When Rh(C2H4)2(2,4-pentanedionate) adsorbed on Rh(211) with a precoverage of 5.6 CH3 per nm² (1.78 nm² cell, acac: acetylacetonate) is calculated with optB88-vdW//rev-vdW-DF2 (remark: the same calculation in rev-vdW-DF2 missed its lab check on clean surfaces; it binds differently on the clean surface), the weakening of adsorption relative to the clean surface (positive if weaker) is 1.70 eV. When CH3CH2O on iridium(111) with a Me-amd precoverage of 2.5 per nm² (1.61 nm² cell, Me-amd: N,N'-dimethylacetamidinate) is calculated with rev-vdW-DF2 (remark: this method missed its lab check on clean surfaces; the clean surface's cell may differ in width), the weakening of adsorption relative to the clean surface (positive if weaker) is 0.03 eV. When CH2OH adsorbed on Ru(0001) precovered with 1.9 (Cp) per nm² (1.59 nm² cell) is calculated with RPBE//rev-vdW-DF2 (remark: the same calculation in rev-vdW-DF2 missed its lab check on clean surfaces; the clean surface's cell may differ in width), the weakening of adsorption relative to the clean surface (positive if weaker) is 0.29 eV. We ran optB88-vdW//rev-vdW-DF2 on SiH2Cl2/Si-terminated CoSi2(111) with an Co precoverage of 5.4 nm⁻² (slab cell with a surface area of 1.12 nm²) (remark: the same calculation in rev-vdW-DF2 missed its lab check on clean surfaces; an adsorbed state may be short-lived; it may split as it lands; it binds differently on the clean surface) and found that its weakening of adsorption relative to the clean surface (positive if weaker) is -1.83 eV.